compound	space group	case	theory	result
monoclinic niobium telluride Nb₂Te₃(110) surface	P2₁/m	film thickness 9.5 Å	HISS	calculated smallest direct gap 0.733 eV
Al3AsSb2	I-4m2	-	HISS	calculated smallest direct gap 1.897 eV; hole mass (harmonic mean over directions) 0.235 m_e